First-principles data

| crystal | system | method | remark | result |
|---|---|---|---|---|
| otherwise H-covered Si(001)-2×1 | reaction SiHCl3(g) → SiHCl2* + Cl* (dissociative adsorption) at neighbouring atoms of two dimers in one row (bare Si and bare Si), 2.36 nm² cell | transition-state theory on r2SCAN+rVV10 | this method missed its lab check on barriers | log10 of the number of barrier crossings per second per free site from the gas at 1 Torr, 400 °C 1.0; log10 of the number of barrier crossings per second per free site from the gas at 1 Torr, 600 °C 1.2; log10 of the number of barrier crossings per second per free site from the gas at 1 Torr, 800 °C 1.3; log10 of the number of barrier crossings per second per free site from the gas at 1 Torr, 1000 °C 1.4; log10 of the rate constant in s⁻¹ from the adsorbed state at 400 °C 9.3; log10 of the rate constant in s⁻¹ from the adsorbed state at 600 °C 10.0 |
| α-cristobalite SiO2(101) with 4.9 single silanols per nm² | reaction O-SiH3* + H → O-SiH2* + H2 (hydrogen abstraction by a radical; following O-H* + SiH3(NiPr2) → O-SiH3* + HNiPr2; the grafted Si is bonded to one O of the surface), 1.63 nm² cell | transition-state theory on HSE06-D3(BJ)//r2SCAN+rVV10 with a ωB97M-V cluster correction | not checked against measurements | log10 of the number of barrier crossings per second per free site from the gas at 1 Torr and 100 °C 4.6; log10 of the number of barrier crossings per second per free site from the gas at 1 Torr and 200 °C 4.8; log10 of the number of barrier crossings per second per free site from the gas at 1 Torr and 300 °C 4.9; log10 of the number of barrier crossings per second per free site from the gas at 1 Torr and 400 °C 5.0 |